Compound	Space group	Case	Method	Net moment [μB/atom]
BaOsF6	R-3m, no. 166	at 10 GPa	AM05	0.25